crystal; space group; method; minimum distance from Y to its nearest neighbors [Å]; first-shell Y bond distance (max.) [Å]
Y₄In₂O; P2₁/m; r2SCAN; 2.205; 2.212
ordered YSc₀.₅Al₀.₅N₂; C2/m; PBEsol; 2.338; 2.381
Y5Ge2O12; C2/m; r2SCAN; 2.271; 2.366
ordered Y₂HfAs₂.₅P₀.₅; Cm; r2SCAN; 2.837; 2.891
Y₅Nb₂O₁₂; C2/m; r2SCAN; 2.258; 2.454